First-principles data

| Formula | System | Theory | Remark | In 3d core-level shift (CLS) from the mean In binding energy in the pristine film [eV] |
|---|---|---|---|---|
| amorphous In-Ga-Zn oxide (In:Ga:Zn = 3:1:1) | In atom (with a share of the trapped electrons; neighbours O at 2.08, 2.14, 2.23 and 2.28 Å; nearest metal In at 2.76 Å; 2.11 Å from the defect) at an O vacancy with one H 3.6 Å away (charge -1; as H on metal; the missing O was bonded to 2 In and 1 Zn; the metals nearest to the vacant site are In at 1.6 Å, In at 2.1 Å, In at 2.2 Å, Zn at 2.6 Å and Zn at 3.1 Å) | LAK ΔSCF on r²SCAN geometries | not checked against measurements; a learned potential made the glass; it may ionize in a larger cell; metals trap two of the electrons, and in HSE06 such forms are almost never as stable as charge +1; without the cell's charged background, about 0.2 eV higher per unit of positive charge | -0.43 |